Computed values

When an ordered monolayer of the phosphonic acid C8H19O3P (R-PO(OH)2 → RPO3H* + ½ H2, R = octyl) on pristine (111) facet of Ir (coverage 5.24 molecules nm⁻², 1 per surface cell) is calculated with BEEF-vdW on rev-vdW-DF2 geometries (remark: not checked against measurements; a thicker slab probably binds a little more strongly), the energy change per molecule on reaction of the gas with the uncoated surface (negative if energy is released) is -1.08 eV.

We ran r²SCAN on r²SCAN+rVV10 geometries on a vacancy of Ga paired with O in place of N at the 180° domain wall on (10-10) in wurtzite GaN (the zigzag inversion boundary IDB*, charge -2, defect at (0.333, 0.667, 0) and (-0.333, 0.333, 0) of the non-polar parent's cell, one defect per 99 Å² of wall, wall moving held flat) (remark: not checked against measurements) and found that its ΔE‡ for motion of the undefected domain wall, same area of wall is 3.418 eV.